DFT results

PdNb$_2$Ti$_3$ (P4/mmm, No. 123) by PET-MAD-S 1.6 (machine-learned potential) => polycrystalline shear modulus in the Voigt-Reuss-Hill approximation 32.73 GPa, isotropic Young's modulus in the Voigt–Reuss–Hill (VRH) scheme 90.36 GPa, elastic constant C$_{11}$ 164.6 GPa, elastic constant C$_{12}$ 136.7 GPa, elastic constant C$_{13}$ 96.59 GPa, elastic constant C$_{33}$ 154.9 GPa